## ordered SbTe₀.₅S₂.₅ (Cmcm, orthorhombic), mobile holes (h⁺)
r2SCAN+SOC results
remark: The undoped crystal's own electrons and holes change the coefficient by 10 μV/K or more up to 10¹⁹ per cm³ at 600 K and up to 10²⁰ at 900 K, and the second set's often at heavier doping and lower temperature too. Those values, of which some even have their sign reversed, hang on the gap, and on giving electrons and holes the same relaxation time. r2SCAN usually makes a gap too narrow. HSE06 gives these bands a gap of 0.65 eV
Seebeck coefficient at 900 K and a carrier concentration of 1e+18 cm⁻³: -211 μV/K
Seebeck coefficient at 900 K and a carrier concentration of 1e+19 cm⁻³: -134 μV/K
Seebeck coefficient at 900 K and a carrier concentration of 1e+20 cm⁻³: 250 μV/K
Seebeck coefficient at 900 K and a carrier concentration of 1e+21 cm⁻³: 132 μV/K

## Se₅Sn (C2/m, monoclinic), mobile holes (h⁺)
HSE06+SOC results
Seebeck coefficient at 900 K and a carrier concentration of 1e+18 cm⁻³: 75 μV/K
Seebeck coefficient at 900 K and a carrier concentration of 1e+19 cm⁻³: 481 μV/K
Seebeck coefficient at 900 K and a carrier concentration of 1e+20 cm⁻³: 313 μV/K
Seebeck coefficient at 900 K and a carrier concentration of 1e+21 cm⁻³: 140 μV/K